* yttrium copper aluminum phosphide YCuAlP [Pmmn, orthorhombic]: r²SCAN+rVV10 density ρ 4.69 g/cc, signed distance to the hull of all other phases (positive above) 51 meV per atom, atomisation energy per atom 4.95 eV atom⁻¹, D(E_F) 0.18 per eV per atom